Calculated properties

We ran GGA-PBEsol on La<sub>2</sub>NiAgGe<sub>4</sub> (space group No. 38) and found that its density is 7.572 g/cm³, its mean distance to the nearest neighbour is 2.610 Å, its lattice constant a is 4.302 Å, its lattice constant b is 4.329 Å, its lattice constant c is 17.31 Å and its mean distance from the Ag site to its 5 nearest neighbours is 2.585 Å. When SiH<sub>8</sub> (space group No. 119) (at 1 GPa) is calculated with vdW-DF-C09, the volume is 9.4 Å³ per atom.